Computed values

LDA run on ordered AlP₀.₆As₀.₄ (100) in No. 44, 7.9 Å thick film finished: EA = 4.40 eV
PW91 run on indium aluminum nitride In₅AlN₆ in No. 157, (10-10) surface plane, 5.2 Å thick film finished: EA = 4.70 eV
HSE06@PBE run on gallium aluminum oxide GaAlO₃ in No. 161, (11-20) surface plane, 9.7 Å thick film finished: EA = 4.24 eV
r²SCAN run on vanadium cobalt silicide VCoSi in No. 216, (110) surface plane, 11.5 Å thick film finished: EA = 4.42 eV